Computed values

* Pd6Ag5Bi (Cmmm), (010) surface, 6.2 Å film: HSE work function 4.65 eV